First-principles data

Calculations on a top Sc atom (originally bonded to 6 F) carrying 2 CO on sixfold-coordinated site on ScF3(100) (simulation cell with a 1.62 nm² cross-section parallel to the surface) with r2SCAN+rVV10 (remark: a state may be metastable) yield a Bader net atomic charge (NAC) of Sc of 2.24 e, a total ligand charge by Bader partitioning of 0.06 e, a displacement of the Sc atom toward the vacuum of -0.40 Å, a shortest bond length between the Sc atom and the surface of 1.96 Å and a number of bonds still linking the Sc atom to the surface of 5.
Calculations on a substitutional scandium impurity at the zinc site in sphalerite zinc telluride with r2SCAN+rVV10 yield a Q_Bader(Sc), q = +1 of 1.68 e and a Q_Bader(Sc), q = -1 of 1.57 e.